Crystal; Space group; System; Theory; Result; measured
UO₂Cl₂·H₂O; P2₁/m, no. 11; -; DFT-HSE06; "theoretical Eg (direct) 4.27 eV; theoretical band gap with SOC 3.86 eV; theoretical smallest direct gap including spin–orbit coupling (SOC) 3.87 eV"; -
C₁₂N₂Br₂F₈; P2₁/c, no. 14; -; r2SCAN+rVV10; theoretical electronic band gap 2.03 eV; -
Ca₂YScS₄; P2/m, no. 10; -; DFT-r2SCAN; "shear modulus 54.3 GPa; Young's modulus E 133 GPa; transverse contraction ratio 0.22; theoretical density 3.39 g cm⁻³; hydrostatic bulk modulus 79.6 GPa; universal anisotropy index (5G_V/GR + KV/KR − 6) 0.67"; -
Na₂Cu(AsO₄)(CO₃); P2₁/m, no. 11; -; DFT-r2SCAN; average electron effective mass 17.00 mₑ; -
PbCuOsO₅; C2/c, no. 15; 189Os Mössbauer parameters; DFT-r2SCAN; Os isomer shift relative to a ¹⁸⁹Ir source -1.03 mm/s; -
ZrPdCuGa; F4̄3m, no. 216; -; DFT-r2SCAN; "CIE 1976 lightness 72; CIELAB red-green coordinate a* 6; CIELAB b* (+ yellow, − blue) 0.00; colour coordinate C* (CIELAB) 6"; -
AsTe₂; P3̄m1, no. 164; -; r2SCAN+rVV10; "hyperbolic bandwidth 0.00 eV; interband ε2 averaged over 800–2500 nm 56"; -
Li₂PbGeSe₂S₂; C2, no. 5; -; DFT-r2SCAN; "effective mass of holes at 13° to the a-axis 0.47 mₑ; hole eff. mass (b direction) 0.62 mₑ; hole effective mass mh* at 13° from the (001) normal 1.5 mₑ"; -
Bi2ZnO6; P42/mnm; -; DFT-r2SCAN; "shear modulus 60.0 GPa; Young's modulus E 159 GPa; transverse contraction ratio 0.32; theoretical density 8.35 g cm⁻³; hydrostatic bulk modulus 144 GPa; universal anisotropy index (5G_V/GR + KV/KR − 6) 2.0"; -
C₇H₉FO₂; C2/c, no. 15; -; r2SCAN+rVV10; V/N 8.7 Å³/atom; -
tetragonal KN3; I4/mcm; -; DFT-r2SCAN; "slope of Eg versus pressure 41.1 meV/GPa; theoretical band gap volume deformation potential -0.98 eV; theoretical logarithmic volume derivative of the minimum direct bandgap -0.98 eV; hydrostatic bulk modulus 23.8 GPa"; bulk modulus = 18.6 GPa
K₃PaSn₂Te₆; C2/m, no. 12; -; r2SCAN+rVV10; V/N 36.0 Å³/atom; -